Simulation summary

r2SCAN gives Se substituting for Br in K2OsBr6 in Fm-3m (1 in 24) (remark: doubtful: the result may have an error that comes from the set-up or the analysis) a density of electronic states g(E) within roughly 0.4 eV on either side of the Fermi level of 0.354 states/eV per atom.